{"compound": "cubic HfIrSn(110) surface", "space_group": "#216", "system": "film 8.9 angstroms in thickness", "method": "HSE06", "DOS near E_F (about ±0.2 eV) [states/eV per atom]": 0.602}